First-principles data

Within ωB97M-V//ωB97X-D3(BJ), gaseous CoI(CO)3 (name: tricarbonyliodocobalt) (remark: a ground state's spin is unsure; spin-contaminated) is found to have an energy change of the cation on relaxation from the neutral geometry of -0.37 eV.
gaseous SnMe(NMe2)2 (name: bis(dimethylamido)(methyl)tin) was studied in ωB97M-V//ωB97X-D3(BJ) (remark: spin-contaminated), where its energy change of the cation on relaxation from the neutral geometry equals -0.78 eV.
Within ωB97M-V//ωB97X-D3(BJ), gaseous BF3(PMe3) (name: trifluoro(trimethylphosphine)boron) is found to have a cation ΔE_relax (neutral geometry → loosely bound fragments) of -1.85 eV.
gaseous Ni(acac) (name: (acetylacetonato)nickel) was studied in ωB97M-V//ωB97X-D3(BJ), where its energy change of the cation on relaxation from the neutral geometry equals -0.13 eV and its ΔE_relax (anion, neutral geometry → anion geometry) equals -0.17 eV.
Within ωB97M-V//ωB97X-D3(BJ), gaseous Ti(NMe2)(OH) (name: (dimethylamido)(hydroxo)titanium) is found to have an energy change of the cation on relaxation from the neutral geometry of -0.18 eV and a ΔE_relax (anion, neutral geometry → anion geometry) of -0.09 eV.
Within ωB97M-V//ωB97X-D3(BJ), gaseous MgH(NHMe) (name: hydrido(methylamido)magnesium) is found to have an energy change of the cation on relaxation from the neutral geometry of -0.27 eV.
Within ωB97M-V//ωB97X-D3(BJ), gaseous Mo(NtBu) (name: (tert-butylimido)molybdenum) (remark: a ground state's spin is unsure) is found to have an energy change of the cation on relaxation from the neutral geometry of -0.01 eV and a ΔE_relax (anion, neutral geometry → anion geometry) of -0.31 eV.
Within ωB97M-V//ωB97X-D3(BJ), gaseous SbOCl2 (name: dichlorooxoantimony) is found to have an energy of the rearranged cation relative to the cation at the neutral geometry of -1.44 eV and a ΔE_relax (anion, neutral geometry → anion geometry) of -0.49 eV.